Calculated properties

Within r2SCAN meta-GGA, AlTa2Zr3 [Cmmm] (remark: doubtful: the cell and its end members may not have kept one structure) is found to have a ΔE_mix vs. Cmmm Ta5Al and Cmmm Zr5Al of 101.7 meV/atom.